| Formula | System | Functional | Remark | Activation barrier of the forward step, referenced to the local minimum just before the saddle point [eV] | Reverse barrier from the local minimum just after the transition state [eV] |
|---|---|---|---|---|---|
| reaction C2* → 2 C* on CoAl(110) | - | non-spin-polarized r2SCAN+rVV10//rev-vdW-DF2 | the same calculation in rev-vdW-DF2 missed its lab check; these minima needn't be the lowest | 0.775 | 0.562 |
| *SiHCH3 → *SiCH3 + *H over Mo(110) | - | non-spin-polarized r2SCAN+rVV10//rev-vdW-DF2 in VASP | the same calculation in rev-vdW-DF2 missed its lab check; these minima needn't be the lowest | 0.144 | 0.480 |
| reaction AlH2(Me-amd)* → AlH(Me-amd)* + H* on Ir(111) | Me-amd: N,N'-dimethylacetamidinate | non-spin-polarized r2SCAN+rVV10//rev-vdW-DF2 | the same calculation in rev-vdW-DF2 missed its lab check; these minima needn't be the lowest | 0.134 | 0.000 |
| reaction cyclo[CH2CH2CH2CH2CH]* → cyclo[CH2CH2CH2CHCH]* + H* on β-Mo2N(001) | - | non-spin-polarized r2SCAN+rVV10//rev-vdW-DF2 in VASP | the same calculation in rev-vdW-DF2 missed its lab check; these minima needn't be the lowest | 0.243 | 0.798 |
| dissociation step *CHCNC → *CHC + *CN on the (10-15) facet of Ru | - | non-spin-polarized r2SCAN+rVV10//rev-vdW-DF2 in VASP | the same calculation in rev-vdW-DF2 missed its lab check; these minima needn't be the lowest | 0.538 | 1.418 |
| reaction Al(C2H5)F2* → Al(C2H5)F* + F* on γ-TiAl(110) | - | non-spin-polarized r2SCAN+rVV10//rev-vdW-DF2 | the same calculation in rev-vdW-DF2 missed its lab check; these minima needn't be the lowest | 0.715 | 0.194 |
| the reaction Al(CH3CH(CH3)O)(N(CH3)2)* → Al(CH3CH(CH3)O)* + N(CH3)2* on Al3Ti(110) | - | non-spin-polarized r2SCAN+rVV10//rev-vdW-DF2 | the same calculation in rev-vdW-DF2 missed its lab check; these minima needn't be the lowest | 1.115 | 0.604 |
| the reaction Si2* → 2 Si* on IrAl(110) | - | non-spin-polarized r2SCAN+rVV10//rev-vdW-DF2 | the same calculation in rev-vdW-DF2 missed its lab check; these minima needn't be the lowest | 0.139 | 0.864 |